First-principles data

We ran HSE06 on Fe1 Mg2 O4 (I41/amd) and found that its N(E) within ~0.4 eV of EF is 0.124 states/eV per atom, its spin polarisation in the vicinity of the Fermi level is 99.96 % and its maximum local spin moment is 3.490 μ_B.
When zirconium incorporated on the cobalt sublattice (ZrCo) in Co1 Sn2 (I4/mcm) (1 in 8) is calculated with PBEsol, the N(E) within ~0.4 eV of EF is 0.605 states/eV per atom.